Computed values

Q: What does r2SCAN+SOC give for tetragonal Au2In2BiSb (gold indium bismuth antimonide) in P-4m2?
A: The DOS near EF (about ±0.2 eV) is 0.364 states/eV per atom.

Task: estimate the HSE06 result for monoclinic Hf3TiSe8 (hafnium titanium selenide) in C2/m.
Answer: calculated electronic band gap 0.35 eV